First-principles data

Calculations on interstitial Fe in beta-Si3N4 [P63/m] (charge +1, 3 unpaired electrons, no free-carrier scattering, 1e20 defects/cm³, averaged over directions) with r2SCAN + T-matrix and Boltzmann transport (remark: this method missed its lab check on dopants that give free carriers; the defect's scattering is probably a little low; leaves out scattering by the defect's spin or reorientation; this method makes the pure crystal's conductivity far too high) yield a lattice thermal conductivity κ<sub>L</sub> at 300 K with the defect modeled as a massless force-constant perturbation of 180 W/(m K).
Calculations on an interstitial Ni atom in zinc-blende GaAs [F-43m] (defect conc. 1E20/cm³, charge 0) with PBEsol (partly with r2SCAN force constants) + T-matrix and Boltzmann transport (remark: the same calculation in r2SCAN missed its lab check; rough, as an atom is too loosely held to be harmonic) yield a 300 K lattice thermal conductivity with phonon MFPs boundary-limited to 20 nm of 4.77 W/(m K), a 300 K lattice thermal conductivity with phonon MFPs boundary-limited to 100 nm of 8.82 W/(m K) and a 300 K lattice thermal conductivity with phonon MFPs boundary-limited to 1000 nm of 15.1 W/(m K).